Relaxed structures from a DFT study of N on O's site near the interface of Al2O3 on Al0.25Ga0.75N(0001)

They can include metastable forms and reference structures, such as a clean host or a free molecule. Learned potentials proposed many of the starting structures, and made any amorphous part.

A periodic cell (Al71Ga56H4N76O78, charge +2, net moment 1 μB), relaxed in r2SCAN:
285
Lattice="11.4785 0 0 -0.4415 11.47 0 -0.3357 -0.4538 23.5157" pbc="T T T"
N 3.471 0.908 0.011
N 5.549 3.2 0.03
N 8.711 2.416 0.133
N 2.519 4.017 0.114
N 10.923 4.819 0.106
N 0.796 10.127 0.057
N 0.335 1.712 0.194
N 4.716 6.309 0.206
N 6.879 8.698 0.246
N 6.516 0.214 0.319
N 1.731 7.103 0.279
N 3.931 9.355 0.261
N 9.108 10.947 0.327
N 10.089 7.922 0.392
Al 5.136 1.47 0.735
Ga 2.162 2.2 0.728
Ga 7.284 3.567 0.7
Ga 10.472 3.036 0.757
Ga 4.299 4.498 0.776
Ga 1.213 5.277 0.797
Ga 6.487 6.9 0.824
Al 3.477 7.597 0.85
Ga 2.55 10.65 0.765
Ga 10.949 11.365 0.809
Al 8.274 0.718 0.887
Ga 9.653 6.099 0.85
Ga 0.389 8.408 0.881
Ga 8.659 9.134 0.933
Al 5.625 9.904 0.89
N 7.394 3.779 2.633
N 5.16 1.426 2.674
N 2.141 2.192 2.7
N 10.505 2.995 2.702
N 4.302 4.517 2.727
N 6.512 6.83 2.75
N 3.392 7.583 2.736
N 2.541 10.696 2.725
N 8.227 0.716 2.761
N 1.228 5.328 2.751
N 9.607 6.041 2.775
N 0.399 8.337 2.816
N 8.713 9.123 2.841
N 5.639 9.933 2.771
N 10.937 11.396 2.751
Al 3.43 0.956 3.345
Ga 5.617 3.225 3.322
Ga 2.532 3.998 3.346
Al 6.489 0.217 3.359
Ga 0.356 1.718 3.36
Ga 8.736 2.501 3.356
Ga 10.948 4.767 3.39
Ga 7.827 5.547 3.365
Ga 4.736 6.309 3.365
Al 1.678 7.066 3.385
Ga 10.07 7.847 3.397
Ga 6.937 8.623 3.424
Ga 3.852 9.39 3.363
Ga 0.802 10.147 3.413
Ga 9.157 10.923 3.41
N 6.518 0.202 5.254
N 3.402 0.915 5.26
N 0.305 1.741 5.316
N 8.775 2.501 5.308
N 5.648 3.235 5.272
N 2.54 3.994 5.295
N 10.924 4.723 5.343
N 7.806 5.562 5.308
N 4.791 6.333 5.314
N 1.662 7.051 5.28
N 10.031 7.86 5.343
N 3.832 9.406 5.311
N 6.982 8.583 5.369
N 0.82 10.149 5.355
N 9.165 10.863 5.358
Ga 8.28 0.702 5.935
Ga 5.171 1.449 5.908
Ga 2.093 2.209 5.946
Ga 7.412 3.754 5.925
Ga 4.315 4.525 5.889
Ga 9.605 6.046 5.922
Al 6.524 6.825 5.915
Ga 3.425 7.598 5.923
Ga 0.347 8.345 5.943
Al 8.73 9.107 5.94
Ga 5.625 9.889 5.924
Al 2.546 10.65 5.935
Ga 11.384 -0.062 5.971
Al 10.501 2.977 5.951
Ga 1.222 5.272 5.954
N 4.272 4.505 7.828
N 6.534 6.819 7.8
N 8.753 9.112 7.839
N 2.566 10.616 7.835
N -0.061 -0.04 7.931
N 8.288 0.72 7.899
N 5.163 1.455 7.861
N 2.058 2.237 7.924
N 10.497 2.915 7.865
N 7.441 3.71 7.878
N 1.255 5.236 7.927
N 9.619 6.025 7.861
N 3.437 7.633 7.874
N 0.349 8.327 7.892
N 5.587 9.889 7.874
Ga 5.626 3.248 8.437
Ga 4.759 6.306 8.415
Ga 6.962 8.627 8.445
Ga 6.506 0.201 8.504
Ga 3.395 0.93 8.509
Al 0.334 1.698 8.542
Al 8.752 2.46 8.468
Al 2.575 3.977 8.474
Ga 10.911 4.735 8.498
Ga 7.843 5.539 8.464
Ga 1.683 7.063 8.503
Ga 10.06 7.803 8.506
Al 3.858 9.386 8.475
Ga 0.806 10.105 8.54
Ga 9.195 10.895 8.507
N 4.77 6.277 10.338
N 8.782 2.475 10.37
N 5.603 3.271 10.376
N 2.659 3.98 10.385
N 7.82 5.546 10.414
N 6.941 8.698 10.383
N 3.862 9.415 10.372
N 6.472 0.205 10.489
N 3.371 0.887 10.482
N 0.311 1.683 10.496
N 10.885 4.706 10.472
N 1.7 7.035 10.478
N 10.065 7.76 10.456
N 0.846 10.049 10.512
N 9.219 10.884 10.478
Ga 7.397 3.734 10.891
Ga 1.246 5.206 10.876
Ga 5.125 1.511 11.016
Al 10.481 2.942 11.028
Al 4.382 4.562 10.987
Ga 6.504 6.865 10.954
Ga 3.5 7.598 10.973
Ga 8.749 9.096 11.005
Al 5.599 9.899 10.999
Ga 8.287 0.684 11.063
Ga 2.093 2.232 11.056
Ga 0.345 8.254 11.133
Al 2.556 10.593 11.101
Ga -0.049 -0.178 11.198
Ga 9.55 6.009 11.166
O 7.339 3.386 12.735
O 1.2 4.994 12.709
O 6.601 7.317 12.729
O 5.347 9.892 12.743
O 4.767 1.977 12.843
O 4.74 4.737 12.757
O 3.88 7.472 12.779
O 9.067 8.939 12.831
O 10.438 3.005 12.857
O 2.583 10.737 12.9
O 1.893 2.413 12.988
O 9.01 6.071 13.014
O 0.24 7.862 13.04
O -0.274 10.74 13.029
H 8.57 0.651 13.382
Al 8.158 7.614 13.55
Al 5.698 3.351 13.614
Al 8.795 2.955 13.673
Al 0.559 3.577 13.657
Al 5.331 8.273 13.698
Al 4.002 6.026 13.792
Al 0.862 6.368 13.775
Al 4.152 10.693 13.836
Al 10.585 9.133 13.947
Al 3.343 2.107 13.964
Al 1.178 11.09 14.185
O 8.753 1.137 14.264
O -0.338 5.334 14.585
O 2.425 6.143 14.656
O 5.531 0.356 14.821
O 4.202 3.453 14.832
Al 9.363 5.689 14.8
O 6.974 8.54 14.759
O 5.112 6.751 14.925
O 4.25 9.271 14.879
O 3.123 0.622 14.973
O 9.615 7.579 14.984
O 0.531 0.753 15.103
O 6.794 2.809 15.055
O 9.061 3.915 15.06
O 0.758 9.592 15.12
O 9.488 10.159 15.114
Al 10.292 0.377 15.175
O 0.885 3.34 15.393
Al 6.968 1.044 15.479
O 7.537 5.816 15.53
Al 8.007 9.531 15.838
Al 6.517 7.207 16.011
Al 7.51 4.101 16.165
Al -0.087 4.722 16.319
Al 4.466 0.698 16.364
Al 2.366 6.324 16.423
O 7.3 11.051 16.356
Al 0.555 1.932 16.539
O 10.212 1.375 16.586
Al 4.303 3.811 16.562
Al 4.046 8.982 16.57
O 9.764 5.675 16.794
O 2.532 8.064 16.75
Al 1.003 9.069 16.779
O 0.747 6.129 16.876
Al 9.655 7.46 16.898
O 7.998 8.167 16.98
O 6.104 1.282 17.072
O 3.761 2.221 17.105
O 5.906 4.35 17.149
O 3.253 5.066 17.286
O 5.338 7.915 17.251
O 10.813 8.751 17.302
O 3.947 10.613 17.308
O -0.208 3.389 17.541
O 8.488 3.676 17.643
Al 7.15 0.232 17.941
Al 9.6 2.352 17.913
O 1.476 1.296 17.989
O 1.571 9.772 18.37
Al 9.097 5.225 18.497
O 8.492 1.06 18.609
Al 3.215 2.196 18.786
Al 5.826 4.501 18.941
O 9.7 7.08 18.861
Al 5.09 7.544 18.981
Al 10.27 9.18 18.972
Al 1.507 -0.118 19.096
O 5.91 10.612 19.083
O 2.077 3.564 19.215
Al 2.9 5.193 19.246
O 8.668 9.978 19.209
Al 4.073 10.532 19.224
O -0.651 10.897 19.151
Al 0.253 3.336 19.335
O 4.638 5.877 19.282
O 3.753 8.689 19.286
O 10.541 2.02 19.442
O 7.477 5.095 19.449
O 1.665 6.532 19.368
O 3.379 0.498 19.457
O 4.758 3.151 19.473
O 10.614 4.815 19.495
Al 1.941 8.334 19.535
Al 9.828 0.352 19.558
Al -0.203 6.557 19.706
Al 7.115 9.506 19.741
O 6.554 7.884 19.864
O 0.104 8.406 19.954
O 1.554 -0.365 21.01
O 6.683 1.972 21.195
O 0.509 3.501 21.22
Al 7.53 4.874 21.239
O 3.038 5.015 21.169
O 3.964 10.521 21.19
O 9.259 0.48 21.278
Al 5.176 2.816 21.348
O 3.381 2.19 21.413
O 8.898 3.693 21.426
O 5.758 4.595 21.409
O 2.029 8.569 21.353
Al 3.151 0.361 21.544
O 10.783 6.266 21.461
O 7.233 9.593 21.509
O 4.788 7.538 21.605
O 9.981 9.126 21.628
Al 0.451 9.491 21.63
Al 8.305 1.979 21.744
Al 2.209 3.544 21.746
Al 10.55 4.448 21.702
Al 4.466 5.781 21.852
Al 6.577 7.932 21.853
Al 3.649 8.915 21.912
Al 8.731 10.347 22.03
N 7.862 6.487 22.051
Al 9.596 7.393 22.101
H 0 1.233 22.688
H 6.2 -0.28 22.809
H 1.358 6.683 22.774
N 7.625 5.559 23.386

A periodic cell (Al71Ga56H4N76O78, net moment 1 μB), relaxed in r2SCAN:
285
Lattice="11.4785 0 0 -0.4415 11.47 0 -0.3357 -0.4538 23.5157" pbc="T T T"
N 3.522 0.931 0.02
N 5.616 3.228 0.047
N 2.559 4.039 0.108
N 10.969 4.823 0.131
N 4.779 6.353 0.126
N 0.858 10.159 0.149
N 0.387 1.729 0.224
N 8.743 2.42 0.198
N 3.99 9.352 0.189
N 6.562 0.22 0.337
N 7.882 5.498 0.259
N 1.781 7.115 0.276
N 10.128 7.869 0.368
N 9.185 10.955 0.383
N 6.991 8.633 0.521
Al 5.205 1.507 0.721
Ga 2.214 2.222 0.731
Ga 4.357 4.523 0.73
Ga 10.498 3.036 0.776
Ga 7.367 3.701 0.776
Ga 1.252 5.289 0.801
Ga 6.554 6.78 0.807
Al 3.538 7.606 0.807
Al 5.664 9.92 0.848
Ga 2.633 10.665 0.773
Al 8.319 0.727 0.908
Ga 9.643 6.048 0.879
Ga 0.428 8.395 0.888
Ga 8.793 9.138 0.941
Ga 10.998 11.398 0.862
N 5.194 1.427 2.676
N 2.181 2.198 2.708
N 10.538 2.996 2.73
N 7.419 3.739 2.746
N 4.341 4.53 2.706
N 3.43 7.585 2.709
N 2.595 10.694 2.732
N 8.267 0.702 2.788
N 1.264 5.33 2.758
N 9.649 6.043 2.816
N 6.541 6.824 2.767
N 0.436 8.336 2.824
N 5.672 9.928 2.751
N 10.983 11.407 2.797
N 8.775 9.117 2.863
Al 6.522 0.215 3.349
Al 3.472 0.96 3.343
Ga 5.645 3.222 3.334
Ga 2.577 4.006 3.338
Ga 0.396 1.733 3.377
Ga 8.762 2.489 3.385
Ga 10.984 4.767 3.404
Ga 7.858 5.527 3.377
Ga 4.769 6.311 3.361
Al 1.72 7.067 3.377
Ga 10.113 7.834 3.421
Ga 6.979 8.616 3.405
Ga 3.895 9.381 3.357
Ga 0.848 10.146 3.414
Ga 9.195 10.921 3.424
N 6.535 0.195 5.25
N 3.423 0.911 5.261
N 0.332 1.741 5.332
N 8.802 2.49 5.339
N 5.653 3.231 5.29
N 2.562 3.993 5.295
N 7.828 5.562 5.329
N 4.809 6.331 5.317
N 1.689 7.049 5.277
N 3.857 9.399 5.307
N 10.949 4.719 5.359
N 10.058 7.854 5.364
N 7.006 8.582 5.362
N 0.848 10.143 5.359
N 9.19 10.857 5.372
Ga 8.297 0.693 5.94
Ga 5.19 1.443 5.911
Ga 2.119 2.208 5.949
Ga 7.427 3.748 5.922
Ga 4.332 4.524 5.897
Ga 9.624 6.039 5.933
Al 6.545 6.825 5.913
Ga 3.446 7.596 5.926
Ga 0.373 8.341 5.948
Al 8.749 9.1 5.943
Ga 5.649 9.883 5.922
Al 2.572 10.646 5.933
Ga -0.069 -0.067 5.972
Al 10.522 2.972 5.963
Ga 1.244 5.269 5.956
N 4.277 4.502 7.835
N 6.538 6.817 7.801
N 8.757 9.102 7.838
N 2.579 10.61 7.832
N -0.049 -0.047 7.928
N 8.29 0.71 7.897
N 5.17 1.447 7.861
N 2.068 2.232 7.926
N 10.507 2.911 7.869
N 7.444 3.706 7.874
N 1.261 5.231 7.931
N 9.626 6.017 7.873
N 3.44 7.63 7.875
N 0.359 8.32 7.894
N 5.592 9.88 7.87
Ga 5.633 3.239 8.438
Ga 4.764 6.305 8.416
Ga 6.509 0.192 8.515
Ga 3.403 0.923 8.512
Al 0.339 1.692 8.542
Al 8.754 2.454 8.462
Al 2.58 3.973 8.478
Ga 10.915 4.726 8.509
Ga 7.844 5.53 8.466
Ga 1.688 7.057 8.512
Ga 10.065 7.799 8.509
Ga 6.966 8.623 8.451
Al 3.865 9.381 8.481
Ga 0.818 10.099 8.539
Ga 9.2 10.888 8.505
N 8.775 2.467 10.342
N 4.76 6.275 10.333
N 5.598 3.263 10.372
N 2.651 3.973 10.385
N 7.806 5.535 10.411
N 6.929 8.691 10.386
N 3.853 9.407 10.377
N 6.462 0.193 10.481
N 3.365 0.878 10.48
N 0.3 1.677 10.486
N 10.875 4.695 10.481
N 1.689 7.026 10.484
N 10.058 7.759 10.455
N 0.847 10.041 10.502
N 9.207 10.878 10.45
Ga 7.4 3.713 10.905
Ga 1.236 5.195 10.884
Ga 5.121 1.502 11.023
Al 10.456 2.925 11.035
Al 4.378 4.556 10.976
Ga 6.493 6.856 10.959
Ga 3.489 7.59 10.983
Ga 8.737 9.1 11.002
Al 5.588 9.895 11.017
Ga 8.281 0.687 11.06
Ga 2.082 2.22 11.05
Ga 0.335 8.253 11.142
Al 2.548 10.589 11.114
Ga -0.068 -0.189 11.175
Ga 9.533 6.007 11.165
H 8.34 0.724 12.595
O 7.316 3.34 12.729
O 4.727 4.745 12.736
O 1.183 4.971 12.714
O 6.553 7.309 12.729
O 4.715 1.991 12.834
O 3.83 7.448 12.791
O 9.023 8.928 12.824
O 5.301 9.87 12.756
O 10.399 2.951 12.86
O 2.562 10.75 12.913
O 1.851 2.393 12.966
O 8.971 6.085 12.988
O 0.208 7.853 13.039
O -0.283 10.697 12.974
Al 5.664 3.357 13.593
Al 0.51 3.539 13.644
Al 8.106 7.612 13.558
Al 8.738 2.795 13.714
Al 5.278 8.25 13.724
Al 3.949 5.991 13.804
Al 0.827 6.356 13.767
Al 10.534 9.163 13.932
Al 4.13 10.687 13.867
Al 3.294 2.123 13.961
Al 1.108 11.126 14.167
O 8.664 1.246 14.629
O -0.375 5.317 14.563
O 2.37 6.158 14.671
O 5.516 0.369 14.824
O 4.085 3.518 14.794
Al 9.313 5.659 14.752
O 6.911 8.516 14.762
O 5.062 6.721 14.923
O 4.205 9.264 14.914
O 3.068 0.661 14.988
O 0.41 0.791 15.013
O 6.644 2.853 15.042
O 8.98 3.92 15.004
O 9.569 7.563 14.959
O 0.676 9.633 15.11
O 9.423 10.153 15.102
Al 10.146 0.401 15.227
Al 7.017 1.05 15.446
O 0.868 3.331 15.379
O 7.497 5.829 15.529
Al 7.941 9.513 15.831
Al 7.442 4.09 16.11
Al 6.429 7.191 16.056
Al -0.087 4.707 16.284
Al 4.493 0.743 16.355
Al 2.322 6.364 16.44
O 7.227 10.972 16.419
Al 0.531 1.901 16.519
Al 4.263 3.849 16.521
Al 3.984 9.004 16.628
O 9.758 5.658 16.741
O 2.425 8.114 16.741
O 10.31 1.205 16.762
Al 9.577 7.45 16.831
Al 0.908 9.12 16.766
O 0.707 6.114 16.902
O 7.938 8.135 16.963
O 6.14 1.311 17.054
O 3.785 2.257 17.113
O 5.864 4.354 17.106
O 3.223 5.096 17.27
O 5.211 7.872 17.279
O 10.703 8.756 17.282
O 3.923 10.676 17.302
O -0.256 3.385 17.511
O 8.459 3.571 17.585
Al 9.588 2.274 17.922
Al 7.123 0.224 17.955
O 1.454 1.351 17.974
Al 9.155 5.067 18.338
O 1.456 9.855 18.335
O 8.476 1.018 18.661
Al 3.296 2.262 18.812
O 9.493 7.017 18.844
Al 5.852 4.556 18.888
Al 10.256 9.307 18.945
O 7.471 5.378 19.047
Al 1.484 -0.029 19.094
Al 4.955 7.618 19.138
O 2.105 3.588 19.2
Al 2.927 5.221 19.245
O 4.658 5.877 19.233
O 3.63 8.815 19.165
Al 4.036 10.611 19.209
O 5.848 10.712 19.158
O -0.677 10.976 19.179
Al 0.271 3.338 19.307
O 3.347 0.56 19.448
O 10.636 4.842 19.426
O 1.712 6.562 19.365
O 8.639 9.953 19.41
O 10.507 2.077 19.475
O 4.838 3.189 19.494
O 6.607 8.067 19.516
Al 1.849 8.398 19.495
Al 9.811 0.403 19.657
Al -0.159 6.527 19.689
Al 7.915 6.952 19.748
O 0.009 8.323 19.769
Al 7.002 9.686 20.026
O 1.532 -0.223 21.046
O 3.121 5.002 21.148
O 6.729 1.963 21.235
O 0.542 3.537 21.199
O 4.562 7.552 21.197
O 3.924 10.56 21.16
O 1.931 8.706 21.303
O 9.365 0.566 21.38
O 3.444 2.233 21.415
Al 5.277 2.888 21.382
O 5.92 4.7 21.384
O 8.908 3.77 21.501
O -0.477 6.278 21.469
N 8.235 6.699 21.466
Al 3.181 0.423 21.552
Al 2.253 3.573 21.735
Al 10.593 4.491 21.729
Al 4.55 5.879 21.741
O 10.138 9.24 21.69
O 7.161 9.866 21.706
Al 8.337 2.032 21.816
Al 3.637 8.919 21.816
Al 0.476 9.677 21.761
Al 7.638 5.061 21.907
Al 9.745 7.445 22.045
Al 8.755 10.384 22.069
H 0.026 1.238 22.719
H 6.322 -0.304 22.83
H 1.361 6.678 22.772

A periodic cell (Al71Ga56H4N76O78, charge -1), relaxed in r2SCAN:
285
Lattice="11.4785 0 0 -0.4415 11.47 0 -0.3357 -0.4538 23.5157" pbc="T T T"
N 3.489 0.891 0.022
N 5.572 3.173 0.057
N 2.527 4.006 0.128
N 10.942 4.802 0.117
N 7.827 5.465 0.134
N 0.814 10.1 0.081
N 0.352 1.687 0.205
N 8.716 2.392 0.165
N 4.717 6.291 0.207
N 6.907 8.609 0.232
N 6.53 0.167 0.334
N 1.744 7.085 0.292
N 3.946 9.334 0.263
N 9.114 10.92 0.34
N 10.077 7.856 0.363
Al 5.171 1.46 0.733
Ga 2.178 2.185 0.722
Ga 10.465 3.016 0.746
Ga 7.342 3.71 0.712
Ga 4.325 4.469 0.767
Ga 1.211 5.262 0.802
Ga 9.555 6.017 0.795
Ga 6.553 6.768 0.778
Al 3.495 7.574 0.845
Ga 2.569 10.627 0.765
Ga 10.954 11.338 0.807
Al 8.282 0.713 0.886
Ga 0.369 8.36 0.868
Ga 8.669 9.078 0.892
Al 5.662 9.841 0.876
N 5.165 1.393 2.684
N 2.149 2.171 2.704
N 10.511 2.971 2.709
N 7.391 3.714 2.719
N 4.311 4.491 2.735
N 3.398 7.56 2.739
N 2.551 10.672 2.732
N 8.237 0.68 2.77
N 1.236 5.306 2.763
N 9.611 6.015 2.772
N 6.518 6.8 2.752
N 0.402 8.312 2.817
N 8.724 9.091 2.825
N 5.651 9.899 2.767
N 10.947 11.374 2.757
Al 6.498 0.186 3.346
Al 3.439 0.934 3.339
Ga 5.631 3.192 3.328
Ga 2.543 3.978 3.34
Ga 0.36 1.701 3.351
Ga 8.733 2.471 3.36
Ga 10.944 4.75 3.376
Ga 7.83 5.501 3.351
Ga 4.753 6.285 3.353
Al 1.684 7.045 3.378
Ga 10.069 7.807 3.376
Ga 6.95 8.58 3.401
Ga 3.865 9.365 3.352
Ga 0.807 10.12 3.401
Ga 9.161 10.888 3.39
N 6.519 0.181 5.25
N 3.402 0.897 5.261
N 0.311 1.723 5.316
N 8.785 2.474 5.324
N 5.64 3.214 5.291
N 2.541 3.976 5.3
N 10.927 4.704 5.345
N 7.81 5.544 5.317
N 4.793 6.314 5.318
N 1.666 7.034 5.281
N 10.035 7.838 5.338
N 3.836 9.387 5.308
N 6.988 8.563 5.362
N 0.825 10.129 5.352
N 9.171 10.839 5.351
Ga 8.285 0.679 5.926
Ga 5.173 1.43 5.905
Ga 2.096 2.192 5.943
Al 10.505 2.958 5.948
Ga 7.415 3.734 5.914
Ga 4.316 4.508 5.89
Ga 1.22 5.254 5.949
Ga 9.605 6.026 5.915
Al 6.53 6.806 5.906
Ga 3.429 7.58 5.917
Ga 0.345 8.326 5.933
Al 8.734 9.085 5.927
Ga 5.633 9.867 5.912
Al 2.549 10.633 5.927
Ga 11.387 -0.081 5.96
N 4.27 4.496 7.835
N 6.535 6.808 7.798
N 8.755 9.098 7.828
N 2.568 10.608 7.83
N -0.057 -0.05 7.922
N 8.286 0.705 7.889
N 5.16 1.445 7.858
N 2.058 2.228 7.926
N 10.5 2.904 7.862
N 7.44 3.699 7.873
N 1.252 5.225 7.929
N 9.62 6.012 7.864
N 3.434 7.624 7.872
N 0.349 8.316 7.887
N 5.585 9.876 7.865
Ga 5.629 3.236 8.436
Ga 4.76 6.3 8.412
Ga 6.964 8.619 8.439
Ga 6.503 0.192 8.501
Ga 3.395 0.923 8.512
Al 0.332 1.689 8.543
Al 8.751 2.448 8.462
Al 2.573 3.969 8.479
Ga 10.908 4.72 8.505
Ga 7.842 5.524 8.465
Ga 1.68 7.053 8.505
Ga 10.059 7.793 8.504
Al 3.858 9.379 8.471
Ga 0.808 10.095 8.535
Ga 9.195 10.883 8.5
N 8.78 2.466 10.347
N 4.77 6.28 10.333
N 5.604 3.271 10.374
N 2.656 3.98 10.389
N 7.814 5.537 10.416
N 6.939 8.699 10.375
N 3.857 9.416 10.368
N 9.215 10.883 10.448
N 6.461 0.205 10.465
N 3.367 0.89 10.483
N 0.305 1.681 10.493
N 10.878 4.697 10.479
N 1.695 7.031 10.48
N 10.063 7.759 10.453
N 0.851 10.045 10.501
Ga 7.407 3.715 10.912
Ga 1.238 5.202 10.888
Ga 5.124 1.514 11.028
Al 10.46 2.93 11.045
Al 4.385 4.563 10.983
Ga 6.506 6.866 10.959
Ga 3.497 7.599 10.972
Ga 8.748 9.106 11.002
Al 5.596 9.908 10.992
Ga 8.281 0.684 11.064
Ga 2.084 2.231 11.069
Ga 0.341 8.256 11.145
Al 2.553 10.598 11.111
Ga -0.06 -0.184 11.186
Ga 9.542 6.009 11.175
H 8.31 0.69 12.598
O 7.336 3.36 12.742
O 4.748 4.765 12.743
O 1.178 4.996 12.716
O 6.604 7.345 12.724
O 5.337 9.909 12.732
O 4.733 2.022 12.846
O 3.879 7.481 12.774
O 9.071 8.957 12.823
O 10.409 2.973 12.868
O 2.59 10.777 12.905
O 1.868 2.429 12.987
O 9.007 6.106 13.005
O 0.24 7.873 13.045
O -0.245 10.725 12.989
Al 5.693 3.385 13.623
Al 8.162 7.643 13.561
Al 8.759 2.843 13.743
Al 0.508 3.58 13.674
Al 5.327 8.293 13.7
Al 3.996 6.034 13.797
Al 0.843 6.374 13.787
Al 4.166 10.737 13.837
Al 3.316 2.168 13.984
Al 10.576 9.184 13.957
Al 1.142 11.152 14.185
O 8.696 1.274 14.618
O -0.358 5.328 14.577
O 2.415 6.173 14.648
O 5.555 0.399 14.816
O 4.143 3.542 14.831
Al 9.34 5.698 14.798
O 6.971 8.564 14.753
O 5.112 6.773 14.907
O 4.245 9.306 14.867
O 3.109 0.683 14.983
O 9.026 3.948 15.038
O 9.621 7.599 14.977
O 0.449 0.802 15.06
O 6.692 2.906 15.072
O 0.748 9.646 15.116
O 9.475 10.195 15.116
Al 10.176 0.447 15.26
Al 7.053 1.084 15.439
O 0.871 3.354 15.403
O 7.525 5.849 15.509
Al 8.008 9.544 15.854
Al 6.517 7.233 16.014
Al 7.499 4.134 16.174
Al -0.111 4.746 16.332
Al 4.521 0.759 16.357
Al 2.357 6.367 16.419
O 7.273 11.014 16.42
Al 0.562 1.935 16.559
Al 4.336 3.87 16.576
Al 4.03 9.038 16.562
O 2.513 8.114 16.724
O 10.318 1.295 16.774
O 9.749 5.684 16.793
O 0.727 6.177 16.832
Al 0.985 9.123 16.776
Al 9.669 7.47 16.914
O 6.158 1.35 17.035
O 7.997 8.156 16.967
O 3.809 2.27 17.117
O 5.919 4.419 17.202
O 5.303 7.942 17.208
O 3.252 5.116 17.279
O 10.796 8.809 17.291
O 3.957 10.671 17.295
O -0.192 3.424 17.558
O 8.502 3.695 17.637
Al 7.164 0.304 17.944
O 1.519 1.322 17.986
Al 9.618 2.387 17.956
O 1.567 9.819 18.356
Al 9.064 5.253 18.559
O 8.494 1.117 18.656
Al 3.262 2.237 18.805
O 9.75 7.115 18.824
Al 5.058 7.589 18.939
Al 5.876 4.538 19.032
Al 10.262 9.212 18.982
Al 1.515 -0.08 19.104
O 5.891 10.745 19.102
O 2.101 3.597 19.209
O 3.729 8.739 19.246
O 8.668 10.031 19.224
Al 4.082 10.578 19.226
O -0.639 10.929 19.175
Al 2.921 5.228 19.254
O 4.641 5.918 19.287
O 1.683 6.568 19.339
Al 0.271 3.379 19.352
O 3.394 0.533 19.471
O 10.568 2.062 19.479
O 4.779 3.18 19.509
O 10.623 4.85 19.512
O 7.505 5.081 19.512
Al 1.937 8.375 19.528
Al 9.844 0.395 19.581
Al -0.186 6.585 19.715
O 6.465 8.061 19.771
Al 7.088 9.635 19.759
O 0.117 8.438 19.941
O 1.577 -0.336 21.023
O 6.693 1.95 21.23
O 0.539 3.538 21.225
O 3.046 5.047 21.176
O 3.972 10.531 21.194
O 9.293 0.53 21.304
O 2.045 8.596 21.348
O 3.398 2.21 21.434
Al 5.226 2.847 21.416
O 5.785 4.645 21.416
O 8.92 3.748 21.472
Al 7.594 5.085 21.493
O 10.908 6.306 21.484
O 7.2 9.713 21.521
Al 3.177 0.381 21.554
N 8.042 6.824 21.593
O 4.821 7.559 21.596
O 10.053 9.224 21.642
Al 0.463 9.523 21.641
Al 10.572 4.49 21.708
Al 8.315 2.036 21.779
Al 2.233 3.567 21.759
Al 6.672 7.965 21.761
Al 4.488 5.812 21.851
Al 3.675 8.915 21.908
Al 9.627 7.44 22.024
Al 8.742 10.384 22.032
H 0.007 1.209 22.699
H 6.233 -0.315 22.824
H 1.349 6.654 22.787
